crystal	system	functional	remark	result
monoclinic HfO2	Ir_i, charge 0, spin 1/2, about C1 symmetry, nucleus: Ir with 4 O at 2.07 to 2.47 Å and 4 Hf at 2.51 to 2.83 Å, part of the defect and with the most spin	DD-PBE0 on HSE06 geometries	this charge is never the stable one	N↑ − N↓ in the atom's Voronoi cell 0.572 electrons
amorphous InGaZnO4	O atom (bonded to 1 In and 2 Ga; 3.14 Å from the defect) at an O vacancy holding one H (charge -1; as H on metal; the missing O was bonded to 2 Ga and 1 Zn; nearest metals Ga at 1.5 Å, Ga at 1.5 Å, Zn at 2.0 Å, Zn at 3.8 Å and In at 3.8 Å)	DFT-r2SCAN	such values missed their lab check; a learned potential made the glass; metals trap two of the electrons, and in HSE06 such forms are almost never as stable as charge +1	C_Q(¹⁷O) 5.77 MHz; quadrupolar asymmetry parameter ηQ 0.50
BaTiO3 (perovskite, 8 f.u. cell, 1 Sr in place of Ba, 1 Zr in place of Ti)	one quasi-random cell, stress-free, space group R3m, pseudocubic axes a ≤ b ≤ c, single domain at 0 K and fixed strain	DFT-PBEsol	the same calculation in r2SCAN+rVV10 missed its lab check; the cell is polar, so this may be a frozen ferroelectric's response	c-axis large-signal dielectric constant κ for a ±1 MV/cm field swing 50.6; dielectric polarization induced by a c-axis bias of 1 MV/cm of the stiffer polarity 3.78 μC cm⁻²; dielectric energy density at 1 MV/cm along the stiffer of the ±c directions 1.83 J/cm³; P(1 MV/cm) − P(0) along c in the softer sense 5.00 μC cm⁻²; c-axis energy storage density (ESD) at 1 MV/cm for the softer polarity 2.69 J/cm³
the reaction SiH3N(CH3)2* → SiH2N(CH3)2* + H* on Si-terminated C54-TiSi2(111) precovered with 3.7 N(CH3)2 per nm²	1.36 nm² cell	harmonic transition-state theory on r2SCAN+rVV10//rev-vdW-DF2	the same calculation in rev-vdW-DF2 missed its lab check on clean surfaces' barriers; an adsorbed state may be short-lived; it may split as it lands; the layer rearranges into a higher form than its reference, and a lower one may exist; may be too fast, as any rise to the separated fragments isn't counted	lg(k_fwd/s⁻¹) at 200 °C 4.6; lg(k_fwd/s⁻¹) at 300 °C 5.5; lg(k_fwd/s⁻¹) at 400 °C 6.2
SiICH2CHCH2(a) → CH2CHCH2(a) + SiI(a), CoSi2(110), Co/Si termination	-	harmonic transition-state theory on RPBE//rev-vdW-DF2	the surface itself rearranges	lg(k_fwd/s⁻¹) at 200 °C 3.1; lg(k_fwd/s⁻¹) at 300 °C 4.9; lg(k_fwd/s⁻¹) at 400 °C 6.1
alpha-quartz O2Si	Zr_Si-N_O, charge +2, spin 1/2, about C1 symmetry, nucleus: O with 1 Si at 1.63 Å and 1 Zr at 1.91 Å, 2.76 Å from the atom with the most spin	PBEsol on HSE06 geometries	-	Fermi contact hyperfine coupling a_iso of ¹⁷O -4.58 MHz; uniaxial hyperfine constant b of the oxygen-17 nucleus (A∥ = a + 2b) -4.17 MHz; oxygen-17 quadrupole coupling constant (QCC) -2.56 MHz; N↑ − N↓ in the atom's Voronoi cell 0.028 electrons
H-terminated Si(111) (one H per surface Si) after addition of 1.7 HF per nm²	recoil ejection of Si(SiH)F2 from the surface, kick along the outward normal to the group Si(SiH)F2 as a whole, which has 3 Si-Si bonds to the surface and whose Si lies 2.98 Å below the highest atom, 1.15 nm² cell at 0 K, one trajectory after a recoil of 24.88 eV	r2SCAN molecular dynamics	-	restoring force on Si(SiH)F2 at 63.56 fs -0.20 eV/Å; restoring force on Si(SiH)F2 at 74.91 fs -0.06 eV/Å
(0001) surface of α-Al2O3, hydroxylated with 15.3 bridging OH per nm²	reaction O-BCl2* + H2O → O-BCl(OH)* + HCl (co-reactant's ligand exchange; following O-H* + BCl3 → O-BCl2* + HCl; the grafted B is bonded to one O of the surface), 1.37 nm² cell	transition-state theory on r2SCAN+rVV10	this method missed its lab check on barriers; a lower path may exist	base-10 log of the elementary-step rate constant, in s⁻¹, from the adsorbed initial state at 300 °C 7.8; base-10 log of the elementary-step rate constant, in s⁻¹, from the adsorbed initial state at 400 °C 8.3